First-principles data

When rhombohedral W<sub>3</sub>Sb<sub>2</sub>O<sub>12</sub> (R32, No. 155) is calculated with r2SCAN+U+rVV10, the compression modulus is 48 GPa.